DFT results

Sr₂BaTeO₆ (R3, no. 146); HSEsol; computed E_gap: 5.36 eV; vs measured: Sr2BaTeO6 (phase not stated): optical gap = 5.17 eV (powder, doped with Dy3+, x = 0.08, diffuse reflectance Tauc plot)
MgSnO2(OH)2 (P1); HSE; computed E_gap: 4.91 eV
LaKGeSe₄ (P2₁, no. 4); HSE; computed E_gap: 2.52 eV
Ba2La2Cu2ZnSiO10 (Fmm2); HSE; computed E_gap: 2.89 eV
ordered W₀.₅Mo₀.₅O₃ (R3, no. 146); GW (G0W0@r²SCAN); computed E_gap: 3.81 eV
PbZnOF2 (Cmcm); HSE; computed E_gap: 4.03 eV
Al₃ScCO₄ (R3m, no. 160), start: HSE06; GW (G0W0@HSE06); computed E_gap: 1.53 eV
WKSbO₆ (Ima2, no. 46); HSE; computed E_gap: 4.45 eV